Within PBE, CsRbSnClI5 (Imm2) (remark: doubtful: the cell and its end members may not have kept one structure) is found to have a ΔH_mix relative to Cs2SnClI5 (I4mm) and Rb2SnClI5 (I4mm) of 0.369 meV per atom.